Compound; Space group; System; Theory; Remark; Result
HfAl₇; Fm3̄m, No. 225; in the HfGa₇ lattice; r2SCAN; -; density of states within about 0.2 eV of the Fermi energy 0.515 states/eV per atom
Ga₅N₂Sb₃; R3m, No. 160; -; r²SCAN+D3(BJ); -; density of states within about 0.2 eV of the Fermi energy 0.160 states/eV per atom
CGeSi₄; Cm, No. 8; -; PBEsol; -; "density of states within about 0.2 eV of the Fermi energy 0.081 states/eV per atom; G_H 71.57 GPa; VRH-averaged elastic modulus E 176.8 GPa; Poisson's ratio ν_H in the Hill approximation 0.235; H_V (empirical estimate) 10.81 GPa; v_L (polycrystal) 7.944 km/s"
TiCu₂Al; F4̄3m, No. 216; in the TiCu₂Ga lattice; HISS; -; "density of states within about 0.2 eV of the Fermi energy 0.421 states/eV per atom; Fermi velocity averaged over the Fermi surface 4.853 10⁵ m/s"
Sc₄RhPd₃; P4/mmm, No. 123; -; r²SCAN+SOC; doubtful; density of states within about 0.2 eV of the Fermi energy 0.533 states/eV per atom
PtCuAl₄; R3̄m, No. 166; -; revTPSS; -; density of states within about 0.2 eV of the Fermi energy 0.341 states/eV per atom
LuAl₂Si₂; P3̄m1, No. 164; -1.6% (0001) biaxial strain; PBEsol; -; "density of states within about 0.2 eV of the Fermi energy 0.311 states/eV per atom; strain energy per atom 4.804 meV per atom; mean in-plane stress σ_∥ (positive = tensile) -2.632 GPa"
NbZn₂Mg; P4/mmm, No. 123; -; rMS-RPBEl; -; "density of states within about 0.2 eV of the Fermi energy 0.466 states/eV per atom; Fermi velocity averaged over the Fermi surface 4.402 10⁵ m/s"
TaRhNi; P6₃/mmc, No. 194; -; LAK; doubtful; density of states within about 0.2 eV of the Fermi energy 0.392 states/eV per atom
NbTaW₄; Cmmm, No. 65; -; PBEsol; -; "density of states within about 0.2 eV of the Fermi energy 0.387 states/eV per atom; G_H 126.4 GPa; VRH-averaged elastic modulus E 329.2 GPa; unscreened plasma energy averaged over polarisation directions 6.841 eV; (ρλ)_avg over directions 9.764 10⁻¹⁶ Ω m²; Poisson's ratio ν_H in the Hill approximation 0.303"
Sc₂MoAl₂Ga; C2/m, No. 12; -; PBEsol; -; density of states within about 0.2 eV of the Fermi energy 0.772 states/eV per atom
CoAg₇; I4/mmm, No. 139; in the CoPd₇ lattice; r2SCAN; -; "density of states within about 0.2 eV of the Fermi energy 0.285 states/eV per atom; spin polarization near E_F -11.91 %; maximum spin magnetic moment on a single atom 1.940 Bohr magnetons"
TiNbAl; P6₃/mmc, No. 194; -; LDA; -; density of states within about 0.2 eV of the Fermi energy 0.460 states/eV per atom
TiGaAl; P4/nmm, No. 129; -; HSE06; -; density of states within about 0.2 eV of the Fermi energy 0.412 states/eV per atom
Ir₅Pt; Cmmm, No. 65; -; WC; -; density of states within about 0.2 eV of the Fermi energy 1.016 states/eV per atom
V₃MoSi₂Ge₂; Pmm2, No. 25; -; PBEsol; -; "density of states within about 0.2 eV of the Fermi energy 0.675 states/eV per atom; G_H 49.93 GPa; VRH-averaged elastic modulus E 137.2 GPa; Poisson's ratio ν_H in the Hill approximation 0.374; v_L (polycrystal) 6.060 km/s; v_t (polycrystal) 2.720 km/s"